Computed values

HSE06 run on BaZnAl3 in I4mm finished: density of states N(E) averaged over approximately EF ± 0.2 eV = 0.244 states/eV per atom, G_Hill = 43.22 GPa, modulus of elasticity (Hill average) = 102.2 GPa, elastic constant C11 = 103.7 GPa, elastic constant C12 = 15.35 GPa, elastic constant C13 = 37.93 GPa
PBEsol run on LaIrGaN in P4/nmm finished: density of states N(E) averaged over approximately EF ± 0.2 eV = 0.376 states/eV per atom
OFR2 run on Hf3NbN3 in R3m finished: density of states N(E) averaged over approximately EF ± 0.2 eV = 0.427 states/eV per atom
TM run on cobalt monoboride in Pnma, +1.5% biaxial strain in the (010) plane finished: density of states N(E) averaged over approximately EF ± 0.2 eV = 0.279 states/eV per atom, strain-induced change in total energy = 5.376 meV/atom, mean in-plane stress σ∥ (positive = tensile) = 7.382 GPa